Computed values

| compound | space group | system | functional | result |
|---|---|---|---|---|
| CaCuGeH | P4/nmm, tetragonal | - | DFT-r2SCAN | density 4.694 g/cm³; mean distance to the nearest neighbour 2.365 Å; lattice constant a 4.058 Å; lattice constant c 7.617 Å; mean distance from the Cu site to its 4 nearest neighbours 2.397 Å |
| AlSeSi | R-3m, rhombohedral | - | r2SCAN+rVV10 | density 3.168 g/cm³; mean distance to the nearest neighbour 2.408 Å; lattice constant a 3.803 Å; lattice constant c 33.65 Å; mean distance from the Se site to its 3 nearest neighbours 2.456 Å |
| PbSrTe2 | R-3m, rhombohedral | - | DFT-r2SCAN | density 6.242 g/cm³; mean distance to the nearest neighbour 3.308 Å; lattice constant a 4.689 Å; lattice constant c 23.05 Å; mean distance from the Pb site to its 6 nearest neighbours 3.297 Å |
| N3RuZr2 | P-3m1, trigonal | - | DFT-r2SCAN | density 8.087 g/cm³; mean distance to the nearest neighbour 2.215 Å; lattice constant a 3.279 Å; lattice constant c 7.178 Å; mean distance from the Ru site to its 6 nearest neighbours 2.156 Å |
| CoSi2Y | Cmcm, orthorhombic | - | DFT-PBEsol | density 5.404 g/cm³; mean distance to the nearest neighbour 2.440 Å; lattice constant a 3.879 Å; lattice constant b 16.63 Å; lattice constant c 3.886 Å; mean distance from the Y site to its 15 nearest neighbours 3.069 Å |
| MoRu2Ti3 | P4/mmm, tetragonal | - | DFT-r2SCAN | density 8.236 g/cm³; mean distance to the nearest neighbour 2.673 Å; lattice constant a 3.083 Å; lattice constant c 9.372 Å; mean distance from the Ti site to its 8 nearest neighbours 2.682 Å |
| CsClF6 | R-3m | +2% uniaxial strain along [11-20] | DFT-r2SCAN | density 3.250 g/cm³; mean distance to the nearest neighbour 1.975 Å; shortest distance from Cl to its first shell of neighbours 1.794 Å; longest distance from Cl to its first shell of neighbours 1.798 Å |
| CdHg3SSe3 | R3m, rhombohedral | - | DFT-r2SCAN | density 8.934 g/cm³; mean distance to the nearest neighbour 2.821 Å; lattice constant a 4.003 Å; lattice constant c 39.51 Å; mean distance from the Hg site to its 6 nearest neighbours 2.853 Å |